Computed values

1. wurtzite-structure AlN containing 12.5 at.% lithium and 12.5 at.% tantalum relative to total cations, fully relaxed Al₃₆Li₆Ta₆N₄₈ supercell, one special quasi-random structure: r2SCAN (remark: the gap is narrow, which makes responses unsure) κ⊥ (static, perpendicular to c, fixed strain) 10.57, ε∥(0) for E ∥ c at fixed strain 18.83
2. wurtzite-structure AlN containing 4.17 at.% gallium and 4.17 at.% lutetium relative to total cations, fully relaxed Al₄₄Ga₂Lu₂N₄₈ supercell, one special quasi-random structure: r2SCAN κ⊥ (static, perpendicular to c, fixed strain) 8.07, ε∥(0) for E ∥ c at fixed strain 9.54
3. wurtzite Ga0.75Sc0.25N with Lu on 2.08% of the cation sites, stress-free, one quasi-random Ga35Sc12LuN48 cell: r2SCAN+rVV10 (remark: not checked against measurements) κ⊥ (static, perpendicular to c, fixed strain) 10.45, ε∥(0) for E ∥ c at fixed strain 12.67
4. wurtzite-structure GaN containing 8.33 at.% magnesium and 8.33 at.% titanium relative to total cations, (0001) film, -2% epitaxial strain, one Ga₄₀Mg₄Ti₄N₄₈ SQS supercell: r2SCAN+rVV10 (remark: not checked against measurements) κ⊥ (static, perpendicular to c, fixed strain) 9.74, ε∥(0) for E ∥ c at fixed strain 11.43
5. In-doped wurtzite GaN with In on 8.33% of cation sites, (0001) film, -2% epitaxial strain, one Ga₄₄In₄N₄₈ SQS supercell: PBEsol (remark: not checked against measurements) κ⊥ (static, perpendicular to c, fixed strain) 9.90, ε∥(0) for E ∥ c at fixed strain 11.28
6. Ge-substituted wurtzite AlN (cation-site fraction 18.8%) with compensating cation vacancies (cation-site fraction 6.25%), fully relaxed Al₃₆Ge₉N₄₈ supercell, one special quasi-random structure: r2SCAN+rVV10 κ⊥ (static, perpendicular to c, fixed strain) 8.21, ε∥(0) for E ∥ c at fixed strain 10.08
7. La-doped wurtzite Al₀.₇₅Sc₀.₂₅N with La on 16.7% of cation sites, (0001) film, -2% epitaxial strain, one Al₂₈Sc₁₂La₈N₄₈ SQS supercell: PBEsol (remark: not checked against measurements) κ⊥ (static, perpendicular to c, fixed strain) 13.66, ε∥(0) for E ∥ c at fixed strain 16.26
8. wurtzite-structure Al₀.₆₇Sc₀.₃₃N containing 2.08 at.% zinc and 2.08 at.% titanium relative to total cations, fully relaxed Al₃₀Sc₁₆TiZnN₄₈ supercell, one special quasi-random structure: LDA κ⊥ (static, perpendicular to c, fixed strain) 10.04, ε∥(0) for E ∥ c at fixed strain 14.70
9. wurtzite-structure ZnO containing 4.17 at.% lithium and 4.17 at.% boron relative to total cations, fully relaxed Zn₄₄Li₂B₂O₄₈ supercell, one special quasi-random structure: PBEsol (remark: not checked against measurements) κ⊥ (static, perpendicular to c, fixed strain) 10.11, ε∥(0) for E ∥ c at fixed strain 10.70
10. wurtzite AlN with Lu on 8.33% of the cation sites, (0001) film at -1% biaxial strain, one quasi-random Al44Lu4N48 cell: PBEsol (remark: not checked against measurements) κ⊥ (static, perpendicular to c, fixed strain) 8.56, ε∥(0) for E ∥ c at fixed strain 10.30